Calculated properties

At the PBEsol on HSE06 geometries level, the S_N-V_Al associate in AlN (charge -1, spin 1/2, about C1 symmetry, nucleus: N with 3 Al at 1.87 to 1.89 Å, with the most spin) shows an isotropic ¹⁴N hyperfine coupling a of 21.0 MHz, an axial ¹⁴N hyperfine coupling b (A∥ = a + 2b) of 30.2 MHz, a quadrupole coupling eQVzz/h of ¹⁴N of 4.19 MHz and a net spin on the atom (in its Voronoi cell) of 0.663 electrons.
According to PBEsol on HSE06 geometries, the Ge_Si-Mg_Si associate in beta-Si3N4 (charge -1, spin 1/2, about Cs symmetry, nucleus: N with 3 Si at 1.74 to 1.77 Å, 2.85 Å from the atom with the most spin, mean of 2 alike) has an isotropic ¹⁴N hyperfine coupling a of 4.04 MHz, an axial ¹⁴N hyperfine coupling b (A∥ = a + 2b) of 5.08 MHz, a quadrupole coupling eQVzz/h of ¹⁴N of -1.32 MHz and a net spin on the atom (in its Voronoi cell) of 0.095 electrons.
According to HSE06 hybrid DFT, the Al_Si-N_O associate in zircon-type HfSiO4 (charge +3, spin 1/2, about C1 symmetry, nucleus: N with 1 O at 1.16 Å, part of the defect and with the most spin) has an isotropic ¹⁴N hyperfine coupling a of 20.5 MHz, an axial ¹⁴N hyperfine coupling b (A∥ = a + 2b) of 42.3 MHz, a quadrupole coupling eQVzz/h of ¹⁴N of 7.42 MHz, a field-gradient asymmetry η of 0.35, a net spin on the atom (in its Voronoi cell) of 0.707 electrons and a net s spin on the atom (in its PAW sphere) of 0.015 electrons.
At the r²SCAN on HSE06 geometries level, the B_Ga-Ca_Ga associate in GaN (charge 0, spin 1/2, about Cs symmetry, nucleus: N with 3 Ga at 1.96 Å, with the most spin) (remark: in a test radical the isotropic part was over 25% off the all-electron value) shows an isotropic ¹⁴N hyperfine coupling a of 55.6 MHz and an axial ¹⁴N hyperfine coupling b (A∥ = a + 2b) of 36.6 MHz.
According to HSE06 hybrid DFT, the N_O-Li_i associate in monoclinic HfO2 (charge -1, spin 1/2, on the O site with 4 Hf at a mean 2.20 Å, about C1 symmetry, nucleus: N with 1 Li at 2.04 Å and 4 Hf at 2.13 to 2.23 Å, part of the defect, 3.95 Å from the atom with the most spin) (remark: this charge is never the stable one) has an isotropic ¹⁴N hyperfine coupling a of -0.91 MHz, an axial ¹⁴N hyperfine coupling b (A∥ = a + 2b) of 0.09 MHz, a quadrupole coupling eQVzz/h of ¹⁴N of 0.53 MHz, a field-gradient asymmetry η of 0.46, a net spin on the atom (in its Voronoi cell) of 0.002 electrons and a net p spin on the atom (in its PAW sphere) of -0.004 electrons.
According to r²SCAN on HSE06 geometries, the S_N-V_B associate in zinc-blende BN (charge +1, spin 1/2, about Cs symmetry, nucleus: N with 3 B at 1.53 to 1.55 Å, with the most spin, mean of 2 alike) (remark: may be spin-contaminated; in a test radical the isotropic part was over 25% off the all-electron value) has an isotropic ¹⁴N hyperfine coupling a of 58.3 MHz and an axial ¹⁴N hyperfine coupling b (A∥ = a + 2b) of 31.1 MHz.
At the DD-PBE0 on HSE06 geometries level, the point defect Sc_Si in sinoite (Si2N2O) (charge +1, spin 1, about C1 symmetry, nucleus: N with 2 Si at 1.73 Å and 1 Sc at 2.08 Å, 3.0 Å from the atom with the most spin) shows an isotropic ¹⁴N hyperfine coupling a of 11.7 MHz, an axial ¹⁴N hyperfine coupling b (A∥ = a + 2b) of 18.4 MHz, a quadrupole coupling eQVzz/h of ¹⁴N of 5.68 MHz and a net spin on the atom (in its Voronoi cell) of 0.799 electrons.
According to PBEsol on HSE06 geometries, the N_O-H_i associate in MgO (charge -1, spin 1/2, about Cs symmetry, nucleus: N with 6 Mg at 2.03 to 2.06 Å, part of the defect, 3.43 Å from the atom with the most spin) (remark: this charge is never the stable one) has an isotropic ¹⁴N hyperfine coupling a of -0.14 MHz, an axial ¹⁴N hyperfine coupling b (A∥ = a + 2b) of 0.08 MHz, a quadrupole coupling eQVzz/h of ¹⁴N of -0.04 MHz and a net spin on the atom (in its Voronoi cell) of -0.001 electrons.
According to r²SCAN on HSE06 geometries, Ga on Al's site next to N on O's site in alpha-Al2O3 in R-3c (charge 0, spin 1/2, about C1 symmetry, nucleus: N with 1 Ga at 1.89 Å and 3 Al at 1.89 to 2.03 Å, part of the defect and with the most spin) (remark: in a test radical the isotropic part was over 25% off the all-electron value) has an isotropic ¹⁴N hyperfine coupling a of 45.5 MHz and an axial ¹⁴N hyperfine coupling b (A∥ = a + 2b) of 38.2 MHz.